According to r²SCAN with HSE06 band edges, ZrGa2 in contact with 6H-SiC(0001) (remark: this method failed its lab check) has an electron Schottky barrier of 1.11 eV and a hole Schottky barrier of 1.80 eV.
At the r²SCAN+rVV10 with HSE06 band edges level, h-BN monolayer in contact with TiC(100) shows an electron Schottky barrier of 3.016 eV and a hole Schottky barrier of 2.605 eV.
According to r²SCAN with HSE06 band edges, WGe2 in contact with CdSe(0001) (remark: this method failed a lab check: a barrier's change between two contacts on one III–V crystal; this method failed a lab check: a barrier's change between two nitrides or other such compounds on Si or Ge) has an electron Schottky barrier of -0.60 eV and a hole Schottky barrier of 2.02 eV.
At the r²SCAN with HSE06 band edges level, La2Ni3 on In2AsP(001) (remark: this method failed its lab check) shows an electron Schottky barrier of -0.29 eV and a hole Schottky barrier of 1.04 eV.